First-principles data

Within HSE06, neutral antisite P on the Ca sublattice (PCa) in CaRh4P3 (P4/mmm) (simulation box of 32 atoms) is found to have an average DOS within approximately ±0.4 eV of the Fermi level of 0.276 states/eV per atom.
A Pb substitutional on Sn (PbSn) (site 3 of 4) in Sn4Ge11Si (P3m1) (1-in-12 replacement) was studied in HSE06, where its average DOS within approximately ±0.4 eV of the Fermi level equals 0.068 states/eV per atom.
A Si substitutional on Zn (SiZn) in Ti2ZnN (P63/mmc) (dopant: Si, 25%) was studied in LDA, where its average DOS within approximately ±0.4 eV of the Fermi level equals 0.545 states/eV per atom.
Within optB88-vdW, Hf3Si2 (P4/mbm) is found to have an average DOS within approximately ±0.4 eV of the Fermi level of 0.646 states/eV per atom.